Computed values

Mo10As7 [Pm, no. 6] / r²SCAN / ρ: 8.35 g cm⁻³ / E_hull (compound itself excluded from the hull): 149 meV/atom / energy of cohesion: 4.63 eV per atom / electronic DOS g(EF): 0.58 per eV per atom